Calculated properties

We ran PBE0 on N(O) (site 4 of 4) in GdInO3 (gadolinium indium oxide) [P6_3cm] (1 out of 18) and found that its calculated gap between filled and empty levels is 3.205 eV, its net spin moment of the cell is 43 μB and its largest spin moment on one atom is 6.947 μB.
When neutral V(S) in Cs4SSe [R-3m] (simulation box of 24 atoms) is calculated with hybrid DFT (HSE06) (remark: doubtful), the calculated gap between filled and empty levels is 0.965 eV.